First-principles data

Formula, Space group, System, Functional, Remark, Substitutional energy [eV]
In4Ga3P6As, R3m, "B substituting for Ga (site 1 of 3), 1 in 9", r2SCAN+rVV10, -, 2.10
rhombohedral Ga7P2As4Sb, "R3m, no. 160", "substitutional Si impurity at the Ga site (SiGa) (site 3 of 7), 1 out of 21", DFT-r2SCAN, doubtful, 1.35
Na5Li3, Im-3m, "Mg substituting for Na (next to 8 Na), 1 in 20", AM05, doubtful: it includes the strain energy of another functional's geometry, 0.39
orthorhombic Ba2AgO3, "Immm, no. 71", "substitutional Cl impurity at the O site (ClO) (next to 2 Ag), 1 out of 15", DFT-r2SCAN, -, 1.20
rhombohedral Zr2B, "R-3m, no. 166", "substitutional S impurity at the B site (SB), 1 out of 8", PET-OMAD-S (machine-learned potential), -, 1.42
trigonal Ga2AlN2As, "P3m1, no. 156", "substitutional Zn impurity at the Al site (ZnAl) (3-fold site), 1 out of 6", DFT-r2SCAN, -, 0.50
plumboselite (Pb3SeO5), Cmc21, "In substituting for Se, 1 in 4", r2SCAN+rVV10, -, 0.59
LaAl3Ge2, P63/mmc, "Si substituting for Al (7-fold site), 1 in 18", DFT-HSE06, -, 0.55
monoclinic CoPt4Ni3Si8, "Pm, no. 6", "substitutional Fe impurity at the Pt site (FePt) (site 1 of 4), 1 out of 8", DFT-HSE06, doubtful: it includes the strain energy of another functional's geometry, 1.97
tetragonal CaAgF4, "I4/mcm, no. 140", "substitutional Br impurity at the F site (BrF), 1 out of 16", DFT-r2SCAN, -, 2.87
hexagonal BaPd3Ga2, "P6/mmm, no. 191", "substitutional Zn impurity at the Pd site (ZnPd), 1 out of 18", DFT-HSE06, -, 1.76
trigonal ordered Hf0.5Zr0.5S1.25Se0.75, "P3m1, no. 156", "substitutional P impurity at the S site (PS) (site 5 of 5), 1 out of 15", r2SCAN+D3(BJ), -, 3.04